Computed values

Sc$_2$O$_2$Se (space group I4/mmm, No. 139), neutral interstitial Se, 25-atom cell
functional: DFT-PBEsol
largest displacement of a host atom: 1.147 Å

Sb$_2$SeTe$_2$ (space group R3m, No. 160), nanosheet, 1 layer
functional: DFT (LDA)
remark: doubtful
electron affinity: 4.9 eV

ordered Mg$_{0.25}$Zn$_{0.5}$Cd$_{0.25}$O (space group Pm, No. 6)
functional: SevenNet-l3i5+D3(BJ) (machine-learned potential)
aggregate shear-wave velocity V$_S$: 2.466 km/s
θ$_D$ from elastic constants: 351.2 K

Rb2S, (111) film, about 9 Å thick
functional: DFT-r2SCAN
calculated band gap: 2.2 eV

ordered Sc$_{0.8}$In$_{0.2}$N (space group R-3m, No. 166)
functional: vdW-DF-cx
calculated largest E$_g$ near the Fermi energy: 0.468 eV
calculated energy gap between occupied and unoccupied states: 0.468 eV

SnPdNiAu (space group P3m1, No. 156), (11-20) surface plane, 6.0 Å film
functional: DFT-PBE
remark: doubtful
density of states N(E) averaged over approximately E$_F$ ± 0.2 eV: 0.775 states/eV per atom

AuRbS, (100)-oriented film, about 10 Å thick, with Tl for the outermost Au
functional: DFT-PBEsol
electron affinity: 4.5 eV

ordered WGe$_{0.75}$Si$_{1.25}$ (space group Amm2, No. 38), neutral vacant W site (next to 6 Ge and 4 Si), 24-atom cell
functional: DFT (LDA)
density of states N(E) averaged over approximately E$_F$ ± 0.4 eV: 0.237 states/eV per atom